First-principles data

| formula | symmetry | theory | result |
|---|---|---|---|
| monoclinic Ag2SnAsTe4 | P2/m | r²SCAN+rVV10 | occupied As 4s band center relative to the Fermi level -10.86 eV; number of electrons in occupied 4p states per As atom 3.0; occupied As 4p band center relative to the Fermi level -3.92 eV; number of electrons in occupied 5s states per Te atom 1.8; occupied Te 5s band center relative to the Fermi level -11.48 eV; number of electrons in occupied 5p states per Te atom 4.3 |
| monoclinic YScCr2Si2C | Cm | r2SCAN meta-GGA | occupied Si 3p band center relative to the Fermi level -3.19 eV; number of electrons in occupied 2p states per C atom 3.3; occupied C 2p band center relative to the Fermi level -3.43 eV |
| orthorhombic NiSnS | Pca21 | r2SCAN meta-GGA | occupied S 3p band center relative to the Fermi level -4.10 eV |
| monoclinic Sn6SbAs2Te3 | C2/m | r²SCAN+rVV10 | occupied Te 5s band center relative to the Fermi level -11.45 eV; number of electrons in occupied 5p states per Te atom 4.2; occupied Te 5p band center relative to the Fermi level -3.04 eV |
| rhombohedral PdGe2Te4 | R-3m | r²SCAN+rVV10 | occupied Te 5s band center relative to the Fermi level -11.78 eV; number of electrons in occupied 5p states per Te atom 4.1; occupied Te 5p band center relative to the Fermi level -3.43 eV |
| tetragonal U2OsC2 | I4/mmm | r2SCAN meta-GGA | occupied C 2p band center relative to the Fermi level -2.91 eV |
| tetragonal ordered AuIn0.5Ga0.5Te2 | I-4 | r²SCAN+rVV10 | occupied Ga 4s band center relative to the Fermi level -7.50 eV; number of electrons in occupied 4p states per Ga atom 1.9; number of electrons in occupied 5s states per Te atom 1.7; occupied Te 5s band center relative to the Fermi level -11.94 eV; number of electrons in occupied 5p states per Te atom 4.3; occupied Te 5p band center relative to the Fermi level -3.45 eV |
| monoclinic Tl3Sc2CrTe6 | C2/m | r²SCAN+rVV10 | occupied Cr 3d band center relative to the Fermi level -2.63 eV; number of electrons in occupied 5s states per Te atom 1.7; occupied Te 5s band center relative to the Fermi level -11.40 eV; number of electrons in occupied 5p states per Te atom 4.6; occupied Te 5p band center relative to the Fermi level -2.88 eV |